First-principles data

At the r2SCAN+rVV10 on rescaled r2SCAN geometries level, the bound C–vacancy pair, with the vacancy on the Ni site, in Ni3Si (#221) (C in 5-fold Ni coordination) (remark: not checked against measurements) shows a binding energy of interstitial carbon to the vacancy excluding ZPE (positive for attraction) of 0.55 eV and an Eb(C–vacancy) for interstitial C (positive = bound, incl. r²SCAN ZPE) of 0.56 eV.
According to PBEsol on rescaled r2SCAN geometries, the bound C–vacancy pair, with the vacancy on the Al site, in Ni2Al3 (#164) (symmetry-distinct Al site of lowest energy, 4 C–Ni and 1 C–Al contacts) (remark: not checked against measurements) has a binding energy of interstitial carbon to the vacancy excluding ZPE (positive for attraction) of 1.70 eV and an Eb(C–vacancy) for interstitial C (positive = bound, incl. r²SCAN ZPE) of 1.76 eV.
According to RPBE on rescaled r2SCAN geometries, the bound C–vacancy pair, with the vacancy on the Si site, in IrSi (#62) (C in 4-fold Ir coordination) (remark: not checked against measurements) has a binding energy of interstitial carbon to the vacancy excluding ZPE (positive for attraction) of 1.68 eV and an Eb(C–vacancy) for interstitial C (positive = bound, incl. r²SCAN ZPE) of 1.70 eV.
At the PBEsol on rescaled r2SCAN geometries level, the bound C–vacancy pair, with the vacancy on the Si site, in RuSi (#221) (carbon with 1 Si and 4 Ru in its coordination shell) (remark: not checked against measurements) shows a binding energy of interstitial carbon to the vacancy excluding ZPE (positive for attraction) of 0.98 eV and an Eb(C–vacancy) for interstitial C (positive = bound, incl. r²SCAN ZPE) of 0.99 eV.
At the r2SCAN meta-GGA level, the bound C–vacancy pair, with the vacancy on the Ti site, in TiSi (#62) (carbon with 2 Si and 3 Ti in its coordination shell) (remark: not checked against measurements) shows a binding energy of interstitial carbon to the vacancy excluding ZPE (positive for attraction) of 0.50 eV and a ZPE-corrected binding energy of interstitial carbon to the vacancy (positive for attraction) of 0.50 eV.
At the r2SCAN meta-GGA level, C trapped at a vacancy of N in TaN (P-6m2) (C next to 6 Ta) (remark: not checked against measurements) shows a binding energy of interstitial carbon to the vacancy excluding ZPE (positive for attraction) of 9.56 eV and a ZPE-corrected binding energy of interstitial carbon to the vacancy (positive for attraction) of 9.60 eV.
According to r2SCAN meta-GGA, the bound C–vacancy pair, with the vacancy on the Cu site, in CuAl2 (#140) (C in 5-fold Al coordination) (remark: not checked against measurements) has a binding energy of interstitial carbon to the vacancy excluding ZPE (positive for attraction) of 0.41 eV and a ZPE-corrected binding energy of interstitial carbon to the vacancy (positive for attraction) of 0.41 eV.
According to RPBE on rescaled r2SCAN geometries, the bound C–vacancy pair, with the vacancy on the Au site, in AuAl2 (#225) (C in 6-fold Al coordination) (remark: not checked against measurements) has a binding energy of interstitial carbon to the vacancy excluding ZPE (positive for attraction) of 2.14 eV and an Eb(C–vacancy) for interstitial C (positive = bound, incl. r²SCAN ZPE) of 2.19 eV.